Computed values

PET-MAD-S 1.6 (machine-learned potential) run on Bi₂SrLi₄ in R3̄m, no. 166 finished: frequency of the lowest Γ-point optical mode (negative values denote imaginary frequencies) = 44.99 cm⁻¹
DFT (PBEsol) run on Al₂WV₃C₂ in P3m1, no. 156 finished: frequency of the lowest Γ-point optical mode (negative values denote imaginary frequencies) = 90.42 cm⁻¹
MACE-MPA-0 (machine-learned potential) run on NiPtRhW in I4̄m2, no. 119 finished: frequency of the lowest Γ-point optical mode (negative values denote imaginary frequencies) = 123.3 cm⁻¹
DFT (r2SCAN) run on AlNiNO in P4/nmm, no. 129 finished: frequency of the lowest Γ-point optical mode (negative values denote imaginary frequencies) = 110.6 cm⁻¹
PET-MAD-S 1.6+D3(BJ) (machine-learned potential) run on ZnFrI₃ in Cmc2₁, no. 36 finished: frequency of the lowest Γ-point optical mode (negative values denote imaginary frequencies) = 19.37 cm⁻¹
DFT (r2SCAN) run on VTiN in P3m1, no. 156 finished: frequency of the lowest Γ-point optical mode (negative values denote imaginary frequencies) = 199.8 cm⁻¹
EAM (force field) run on TiTa2Mo3 in P4/mmm finished: frequency of the lowest Γ-point optical mode (negative values denote imaginary frequencies) = 83.51 cm⁻¹
DFT (PBEsol) run on Sn₂InNi₈ in Immm, no. 71 finished: frequency of the lowest Γ-point optical mode (negative values denote imaginary frequencies) = 102.5 cm⁻¹
PET-OMat-S (machine-learned potential) run on clinopyroxene CoSrGe₂O₆ finished: frequency of the lowest Γ-point optical mode (negative values denote imaginary frequencies) = 72.30 cm⁻¹
DFT (PBEsol) run on ordered SrS₀.₂₅Se₀.₇₅ in P2/c, no. 13 finished: frequency of the lowest Γ-point optical mode (negative values denote imaginary frequencies) = 69.25 cm⁻¹
DFT (PBEsol) run on Zr₅CN₄ in Immm, no. 71 finished: frequency of the lowest Γ-point optical mode (negative values denote imaginary frequencies) = 137.1 cm⁻¹
DFT (PBEsol) run on Mo₂VTiN₄ in P6̄m2, no. 187 finished: frequency of the lowest Γ-point optical mode (negative values denote imaginary frequencies) = 139.2 cm⁻¹
vdW-DF-C09 run on CaOCl in C2/m finished: frequency of the lowest Γ-point optical mode (negative values denote imaginary frequencies) = 98.23 cm⁻¹
EAM (force field) run on Au5Ag2 in C2/c finished: frequency of the lowest Γ-point optical mode (negative values denote imaginary frequencies) = 52.02 cm⁻¹
SevenNet-0 (machine-learned potential) run on Ta6Nb in R-3 finished: frequency of the lowest Γ-point optical mode (negative values denote imaginary frequencies) = 57.04 cm⁻¹
PET-OMat-S (machine-learned potential) run on MoFeRhNi in I-4m2 finished: frequency of the lowest Γ-point optical mode (negative values denote imaginary frequencies) = 169.3 cm⁻¹
SevenNet-l3i5+D3(BJ) (machine-learned potential) run on TiP₂O₆F₂ in P3̄, no. 147 finished: frequency of the lowest Γ-point optical mode (negative values denote imaginary frequencies) = 72.12 cm⁻¹
PET-OMAD-S+D3(BJ) (machine-learned potential) run on ordered Hf₀.₅Zr₀.₅S₁.₇₅Se₀.₂₅ in Cm, no. 8 finished: frequency of the lowest Γ-point optical mode (negative values denote imaginary frequencies) = 52.14 cm⁻¹
DFT (r2SCAN) run on Ta2CoAl3 in P63/mmc finished: frequency of the lowest Γ-point optical mode (negative values denote imaginary frequencies) = 71.84 cm⁻¹
MACE-MPA-0 (machine-learned potential) run on Co₃RhIr₂ in P3m1, no. 156 finished: frequency of the lowest Γ-point optical mode (negative values denote imaginary frequencies) = 67.29 cm⁻¹
DFT (PBEsol) run on ordered Y₂Si₀.₅Ge₀.₅S in I4̄m2, no. 119 finished: frequency of the lowest Γ-point optical mode (negative values denote imaginary frequencies) = 98.27 cm⁻¹
PET-MAD-S 1.6 (machine-learned potential) run on ZnMgSrGe₂ in I4̄m2, no. 119 finished: frequency of the lowest Γ-point optical mode (negative values denote imaginary frequencies) = 65.62 cm⁻¹
rVV10 run on In₆TeS₂Se₃ in Cm, no. 8 finished: frequency of the lowest Γ-point optical mode (negative values denote imaginary frequencies) = 34.80 cm⁻¹
DFT (PBEsol) run on ordered Mg₀.₄Cd₀.₆S₀.₆Se₀.₄ in R3m, no. 160 finished: frequency of the lowest Γ-point optical mode (negative values denote imaginary frequencies) = 26.68 cm⁻¹
MEAM (force field) run on Cu₅Pt₄ in I4/mmm, no. 139 finished: frequency of the lowest Γ-point optical mode (negative values denote imaginary frequencies) = 74.78 cm⁻¹
PET-OMat-S (machine-learned potential) run on Sn₆AuCo in R3̄, no. 148 finished: frequency of the lowest Γ-point optical mode (negative values denote imaginary frequencies) = 36.87 cm⁻¹
PET-MAD-S 1.6 (machine-learned potential) run on NbTa₂VC₄ in R3m, no. 160 finished: frequency of the lowest Γ-point optical mode (negative values denote imaginary frequencies) = 80.62 cm⁻¹
DFT (PBEsol) run on SnMgCs₂Te₄ in I4̄2m, no. 121 finished: frequency of the lowest Γ-point optical mode (negative values denote imaginary frequencies) = 40.13 cm⁻¹, mean high-frequency relative permittivity = 6.637, mean long-wavelength refractive index = 2.576
DFT (PBEsol) run on AgBi2F8 in C2/m finished: frequency of the lowest Γ-point optical mode (negative values denote imaginary frequencies) = 46.14 cm⁻¹
MACE-MPA-0 (machine-learned potential) run on MnFe2Co3 in P4/mmm finished: frequency of the lowest Γ-point optical mode (negative values denote imaginary frequencies) = 142.4 cm⁻¹
EAM (force field) run on Cu₂Au₃ in C2/m, no. 12 finished: frequency of the lowest Γ-point optical mode (negative values denote imaginary frequencies) = 84.95 cm⁻¹
PET-OMat-S (machine-learned potential) run on Bi₂In₆Ni in P6̄2m, no. 189 finished: frequency of the lowest Γ-point optical mode (negative values denote imaginary frequencies) = 27.41 cm⁻¹